{"compound": "Cu impurity at the fcc Ir Σ9 (221)[1-10] symmetric tilt GB", "system": "boundary loaded with 1.13 solute atoms per nm²", "method": "DFT (PBEsol)", "remark": "the same calculation in r2SCAN missed its lab check", "segregation energy at the most stable site, relative to the most stable site in bulk Ir (negative = bound) [eV]": -0.22}